DFT results

r2SCAN meta-GGA run on solid solution of sodium in nickel at a temperature of 600 K finished: free energy change per solute atom on segregation from the bulk to grain boundaries = -0.896 eV, ΔE_seg (deepest site) = -1.01 eV, volume increase per atom of solute in solid solution = 5.85 Å3
r2SCAN meta-GGA run on solid solution of strontium in aluminum at a temperature of 400 K finished: free energy change per solute atom on segregation from the bulk to grain boundaries = -1.80 eV, ΔE_seg (deepest site) = -2.55 eV, volume increase per atom of solute in solid solution = 25.8 Å3
r2SCAN meta-GGA run on solid solution of cobalt in copper at a temperature of 550 K finished: free energy change per solute atom on segregation from the bulk to grain boundaries = -0.066 eV, ΔE_seg (deepest site) = -0.074 eV, volume increase per atom of solute in solid solution = 0.419 Å3
r2SCAN meta-GGA run on Zn in Ni at 600 K finished: free energy change per solute atom on segregation from the bulk to grain boundaries = -0.206 eV, ΔE_seg (deepest site) = -0.260 eV, volume increase per atom of solute in solid solution = 1.91 Å3
r2SCAN meta-GGA run on solid solution of tungsten in nickel at a temperature of 550 K finished: free energy change per solute atom on segregation from the bulk to grain boundaries = -0.230 eV, ΔE_seg (deepest site) = -0.294 eV, volume increase per atom of solute in solid solution = 5.21 Å3
r2SCAN meta-GGA run on solid solution of lithium in copper at a temperature of 650 K finished: free energy change per solute atom on segregation from the bulk to grain boundaries = -0.238 eV, ΔE_seg (deepest site) = -0.238 eV, volume increase per atom of solute in solid solution = 0.374 Å3
r2SCAN meta-GGA run on solid solution of chlorine in copper at a temperature of 650 K finished: free energy change per solute atom on segregation from the bulk to grain boundaries = -1.07 eV, ΔE_seg (deepest site) = -1.34 eV, volume increase per atom of solute in solid solution = 8.57 Å3
r2SCAN meta-GGA run on Se in Cu at 400 K finished: free energy change per solute atom on segregation from the bulk to grain boundaries = -0.884 eV, ΔE_seg (deepest site) = -1.11 eV, volume increase per atom of solute in solid solution = 7.65 Å3